compound & symmetry & method & mean force constant of Sn by r2SCAN [N/m] \\
\hline
Nd3Cu4Sn4 & Immm & r2SCAN, harmonic & 123 \\